Computed values

At the r2SCAN+rVV10//rev-vdW-DF2 level, the reaction SiH2I2* → SiH2I* + I* on Si-terminated NiSi2(111) precovered with 6.1 I per nm² (1.15 nm² cell) (remark: the same calculation in rev-vdW-DF2 missed its lab check on clean surfaces' barriers) shows an activation barrier relative to the adsorbed reactant of 0.76 eV, a reverse E$_a$ relative to isolated adsorbed products of 0.87 eV and an E$_{TS}$ − E(gas-phase reactant) of 0.12 eV. At the r2SCAN+rVV10//rev-vdW-DF2 level, the reaction C2H5* → C2H4* + H* on Hf/N-terminated HfN(100) (remark: the same calculation in rev-vdW-DF2 missed its lab check) shows an activation barrier relative to the adsorbed reactant of 1.23 eV. At the RPBE//rev-vdW-DF2 level, the dissociation of adsorbed Ni(CO)$_4$ into adsorbed Ni(CO)$_3$ and CO on the Al/Ni-terminated NiAl(110) surface already bearing 4.3 CO per nm² (simulation cell of 0.94 nm² in the surface plane) (remark: an adsorbed state may be short-lived; it may split as it lands; the reactant is unbound in this method, so this means little) shows an activation barrier relative to the adsorbed reactant of 0.01 eV. According to RPBE//rev-vdW-DF2, CHCHCCHCCH* → CHCHCCHCC* + H* on Ir(100) has an activation barrier relative to the adsorbed reactant of 0.98 eV. According to RPBE//rev-vdW-DF2, CH$_3$C* → CH$_2$C* + H* on Rh(100) has an activation barrier relative to the adsorbed reactant of 0.82 eV. According to optB88-vdW//rev-vdW-DF2, the reaction MoCp2Cl2* → Mo(cyclo[CCHCHCHCH])CpCl2* + H* on Mo(110) precovered with 11.4 O per nm² (1.75 nm² cell) (remark: the same calculation in rev-vdW-DF2 missed its lab check on clean surfaces' barriers; the layer has a lower arrangement that the search missed; the layer rearranges into a higher form than its reference, and a lower one may exist) has an activation barrier relative to the adsorbed reactant of 1.54 eV. At the RPBE//rev-vdW-DF2 level, formation of cyclo[CCCCHCHCH]* and H* from cyclo[CCCHCHCHCH]* on the Ti$_5$Si$_3$(0001) facet with Si/Ti termination (remark: the program warned about an electronic state) shows an activation barrier relative to the adsorbed reactant of 1.68 eV. According to RPBE//rev-vdW-DF2, bond cleavage in adsorbed SiCl$_3$OH yielding SiCl$_2$OH* + Cl* on the Mo/Si termination of tetragonal MoSi$_2$(110) has an activation barrier relative to the adsorbed reactant of 0.01 eV and an E$_{TS}$ − E(gas-phase reactant) of -0.29 eV. At the optB88-vdW//rev-vdW-DF2 level, the reaction HCl* → Cl* + H* on Si-terminated TaSi$_2$(10$\bar{1}$2) precovered with 5.2 Cl per nm² (simulation cell of 1.53 nm² in the surface plane) (remark: the same calculation in rev-vdW-DF2 missed its lab check on clean surfaces' barriers) shows an activation barrier relative to the adsorbed reactant of 0.34 eV, a reverse E$_a$ relative to isolated adsorbed products of 1.58 eV and a ΔE$_{TS}$ relative to the clean surface (gas-phase reference for both) of 0.11 eV. According to r2SCAN+rVV10//rev-vdW-DF2, the reaction Ti(N(CH3)2)3(Cp)* → Ti(N(CH3)2)3* + (Cp)* on Si/Ti-terminated C54-TiSi2(131) (axes a < b < c) (remark: the same calculation in rev-vdW-DF2 missed its lab check; an adsorbate's ring lies on the surface, and has nearly left its metal) has an activation barrier relative to the adsorbed reactant of 0.16 eV. At the r2SCAN+rVV10//rev-vdW-DF2 level, the reaction Al(Me-amd)(CH3)2* → Al(CH3)2* + Me-amd* on Al/Cu-terminated θ-CuAl2(101) (Me-amd: N,N'-dimethylacetamidinate) (remark: the same calculation in rev-vdW-DF2 missed its lab check; the top lies below the separated reactants or products) shows an activation barrier relative to the adsorbed reactant of 0.09 eV and an E$_{TS}$ − E(gas-phase reactant) of -1.52 eV. According to optB88-vdW//rev-vdW-DF2, breakdown of CHC(C)CC already adsorbed on Al/Ru-terminated RuAl(110) into CCCC* and CH* (remark: the same calculation in rev-vdW-DF2 missed its lab check) has an activation barrier relative to the adsorbed reactant of 0.37 eV. According to optB88-vdW//rev-vdW-DF2, the reaction Hf(CH3O)(MeCp)* → Hf(MeCp)* + CH3O* on Si-terminated HfSi(210) (axes b < c < a) (remark: the same calculation in rev-vdW-DF2 missed its lab check) has an activation barrier relative to the adsorbed reactant of 1.68 eV. At the optB88-vdW//rev-vdW-DF2 level, the reaction Sc(acac)3* → Sc(CH3C(O)CHC(CH2)O)(acac)2* + H* on Al/Sc-terminated Al3Sc(111) precovered with 6.9 H per nm² (2.03 nm² cell, acac: acetylacetonate) (remark: the same calculation in rev-vdW-DF2 missed its lab check on clean surfaces' barriers; the search may have missed a lower arrangement of the layer) shows an activation barrier relative to the adsorbed reactant of 0.98 eV and a ΔE$_{TS}$ relative to the clean surface (gas-phase reference for both) of 0.89 eV. According to RPBE//rev-vdW-DF2, the surface reaction Ru(acac)2(CO)$_2$* -> Ru(CH$_3$C(O)CHC(CH$_2$)O)(acac)(CO)$_2$* + H* on the (0001) surface of Ru precovered with 4.4 C$_2$H$_5$ per nm² (1.59 nm² cell, acac: acetylacetonate) (remark: the layer rearranges into a higher form than its reference, and a lower one may exist; the search may have missed a lower arrangement of the layer; the reactant is unbound in this method, so this means little; the top lies below the separated reactants or products) has an activation barrier relative to the adsorbed reactant of -0.01 eV. According to optB88-vdW//rev-vdW-DF2, the reaction Al(Cp)* → Al* + (Cp)* on Al/Cu-terminated η2-CuAl(001) (axes b < c < a) (remark: the same calculation in rev-vdW-DF2 missed its lab check; only an estimate, as no saddle converged) has an activation barrier relative to the adsorbed reactant of 0.02 eV and an E$_{TS}$ − E(gas-phase reactant) of -1.32 eV. According to RPBE//rev-vdW-DF2, the reaction SiH3N(CH3)2* → N(CH3)2* + SiH3* on Ni-terminated δ-Ni2Si(100) (axes b < a < c) precovered with 3.8 N(CH3)2 per nm² (simulation cell of 1.05 nm² in the surface plane) (remark: the surface itself rearranges; the layer rearranges into a higher form than its reference, and a lower one may exist; the barrier may be too high, as the path starts above the reactants' lowest state; the reactant is unbound in this method, so this means little) has an activation barrier relative to the adsorbed reactant of 2.22 eV. At the r2SCAN+rVV10//rev-vdW-DF2 level, the reaction ZrCp2Cl* → ZrCpCl* + (Cp)* on Al-terminated D023-ZrAl3(110) (remark: the same calculation in rev-vdW-DF2 missed its lab check; the barrier may be far too high, as the path may not begin at the reactant's lowest pose) shows an activation barrier relative to the adsorbed reactant of 0.75 eV. According to r2SCAN+rVV10//rev-vdW-DF2, the reaction Ni(cyclo[CCHCHCHCH])(Cp)* → Ni(Cp)* + cyclo[CCHCHCHCH]* on Al-terminated Ni2Al3(10-11) (remark: the same calculation in rev-vdW-DF2 missed its lab check; the barrier may be too low, as DFT didn't follow the whole path) has an activation barrier relative to the adsorbed reactant of 0.41 eV. According to optB88-vdW//rev-vdW-DF2, the reaction SiBr3I* → SiBr2I* + Br* on Si-terminated Mo5Si3(110) (remark: the same calculation in rev-vdW-DF2 missed its lab check; DFT didn't follow the whole path) has an activation barrier relative to the adsorbed reactant of 0.08 eV and an E$_{TS}$ − E(gas-phase reactant) of -0.77 eV. According to rev-vdW-DF2, Si$_2$H$_6$(ads) → SiH$_3$SiH$_2$(ads) + H(ads) on WSi$_2$(112) (tetragonal, Si termination, F precoverage 16.9 nm⁻²) (simulation cell of 1.24 nm² in the surface plane) (remark: this method missed its lab check on clean surfaces' barriers; the surface itself rearranges; the layer rearranges into a lower form than its reference; the layer has a lower arrangement that the search missed; counts from the reactant's rearranged layer; the top may be too high, as its layer is in a higher form than the reactant's; may include a further rebuilding of the surface) has an activation barrier relative to the adsorbed reactant of 1.59 eV and a reverse E$_a$ relative to isolated adsorbed products of 1.19 eV. At the r2SCAN+rVV10//rev-vdW-DF2 level, the decomposition of CH$_3$C(O)CHC(CH$_2$)O* to CH$_2$C(O)CHC(CH$_2$)O* and H* on the Sc/Si-terminated (010) surface of ScSi indexed with c < a < b (remark: the same calculation in rev-vdW-DF2 missed its lab check) shows an activation barrier relative to the adsorbed reactant of 0.84 eV. At the RPBE//rev-vdW-DF2 level, the reaction TiCpCl3* → Ti(cyclo[CCHCHCHCH])Cl3* + H* on Al-terminated γ-TiAl(110) precovered with 6.6 H per nm² (simulation cell of 1.37 nm² in the surface plane) (remark: the layer rearranges into a lower form than its reference; the layer has a lower arrangement that the search missed; counts from the reactant's rearranged layer; the top may be too high, as its layer is in a higher form than the reactant's) shows an activation barrier relative to the adsorbed reactant of 1.59 eV. At the RPBE//rev-vdW-DF2 level, the reaction Pt(CH$_3$)$_2$(CO)$_2$* → Pt(CH$_2$)(CH$_3$)(CO)$_2$* + H* on Si-terminated PtSi(011) (axes b < a < c) precovered with 17.7 Pt per nm² (simulation cell of 1.58 nm² in the surface plane) (remark: an adsorbed state may be short-lived; it may split as it lands; the surface itself rearranges; only an estimate, as no saddle converged) shows an activation barrier relative to the adsorbed reactant of 0.61 eV.